DFT results

AgAs2In3Se2 in P-4m2
functional: HSE06 hybrid DFT
theoretical energy gap: 0.5 eV

AlBr6Rh in C2, fixed RhAlCl6 cell
functional: r2SCAN+D3(BJ)
theoretical energy gap: 1.6 eV

Co2FeGa3In in C2/m
functional: SevenNet-l3i5 (machine-learned potential)
volume: 14 Å³ per atom

SnSi3 in Imm2, -1.6% uniaxial strain along [001]
functional: mBEEF
theoretical E_g^dir: 0.677 eV